Computed values

| formula | symmetry | case | functional | remark | result |
|---|---|---|---|---|---|
| Ag2H2F5(010) slab | Immm | 4.8 Å thick layer | DFT-HSE06 | doubtful: it includes the strain energy of another functional's geometry | surface energy γ 0.1 J/m² |
| MgRh2(10-10) slab | P6_3/mmc | 8.8 Å thick layer | DFT-PBEsol | - | D(E) averaged from about 0.2 eV below to about 0.2 eV above EF 0.882 states/eV per atom |
| AlBi2Se4 | Pbam | - | DFT-r2SCAN | - | calculated VBM–CBM gap 0.0 eV |
| Mn2Ga2Sn(0001) slab | P-3m1 | 9.9 Å thick layer | DFT-PBEsol | - | mean distance to the closest neighbouring atom 2.505 Å; slab thickness between the outermost nuclei 8.672 Å; shortest interatomic distance 2.465 Å |
| Sn5SiC2 | Pm | - | DFT-PBEsol | - | D(E) averaged from about 0.4 eV below to about 0.4 eV above EF 0.317 states/eV per atom |
| SrGaP | Pnma | Cl substituting for P, 1 in 8 | WC | doubtful: it includes the strain energy of another functional's geometry | substitutional energy -0.9 eV |
| CdNiF4 | - | thin film exposing the (010) face, film thickness ca. 10 Å, Miller indices {110} in the underlying tetragonal lattice, H substitution at the outermost F positions | HSEsol | - | magnetic moment per atom 0.3 μB/atom |
| LaCoBN(100) slab | P4/nmm | 12.9 Å thick layer | DFT-r2SCAN | - | D(E) averaged from about 0.2 eV below to about 0.2 eV above EF 0.251 states/eV per atom |
| SrAuBi(110) slab | F-43m | 5.0 Å thick layer | DFT-HSE06 | - | IP 3.0 eV |
| HfTiTe4 | P2/m | - | r²SCAN+rVV10 | - | D(E) averaged from about 0.4 eV below to about 0.4 eV above EF 0.383 states/eV per atom |
| EuBrI | Pnma | Cl at the Br position, 1 out of 8 | DFT-r2SCAN | - | total spin moment per cell 56 μB; largest on-site spin moment 6.969 μB |
| FeCo2Pt(110) slab | P4mm | 5.6 Å thick layer | HSEsol | - | D(E) averaged from about 0.2 eV below to about 0.2 eV above EF 0.272 states/eV per atom; spin polarisation near the Fermi level -13.45 %; largest on-site spin moment 3.365 μB |
| SnGe6Si | I-4 | - | DFT-r2SCAN | - | lowest photon energy hν with α ≥ 10 μm⁻¹ 1.540 eV; reflectivity at 589 nm 44.97 %; refractive index at a wavelength of 589 nm 4.452; k (589 nm) 1.625; refractive index at a wavelength of 193 nm 0.878; k (193 nm) 2.573 |
| Ti2O3 | - | thin film exposing the (11-20) face, t ≈ 8 Å, outermost O atoms replaced with Se | v2-sregTM | - | workfunction 4.7 eV |
| Ba2TaO4(001) slab | I4/mmm | 19.9 Å thick layer | HISS | - | calculated VBM–CBM gap 0.0 eV |
| BaCaPb(100) slab | P4/nmm | 10.5 Å thick layer | N12-SX | - | E_vac − E_CBM 2.2 eV |
| LaRuIn(10-10) slab | P-62m | 6.4 Å thick layer | r²SCAN+SOC | doubtful: it includes the strain energy of another functional's geometry | surface energy γ 1.0 J/m² |
| GaAl3N2P2 | Cm | C at the N position (next to 3 Al and 1 Ga), 1 out of 8 | rSCAN | doubtful: it includes the strain energy of another functional's geometry | substitutional energy 2.0 eV |
| NaBa2RuO6 | - | (110) film, about 12 Å thick, with N for the outermost O | DFT-r2SCAN | - | D(E) averaged from about 0.2 eV below to about 0.2 eV above EF 0.318 states/eV per atom; largest on-site spin moment 0.596 μB |
| Sr2CaAu2 | P4/mbm | Ta substituting for Ca, 1 in 6 | DFT (LDA) | doubtful: it includes the strain energy of another functional's geometry | substitutional energy 3.6 eV |
| RuIr5 | P4/mmm | - | mBEEF | - | D(E) averaged from about 0.2 eV below to about 0.2 eV above EF 0.888 states/eV per atom |
| Ca3SiO | Imma | Pd substituting for Ca (10-fold site), 1 in 18 | PET-OMat-S (machine-learned potential) | - | substitutional energy 1.1 eV |
| La4Zn2O | I4/mmm | (001) surface, 14.6 Å film | DFT-r2SCAN | - | D(E) averaged from about 0.2 eV below to about 0.2 eV above EF 0.816 states/eV per atom |
| VInO3 | R3c | - | TPSS | - | D(E) averaged from about 0.4 eV below to about 0.4 eV above EF 0.382 states/eV per atom; spin polarisation near the Fermi level 98.62 %; largest on-site spin moment 1.805 μB |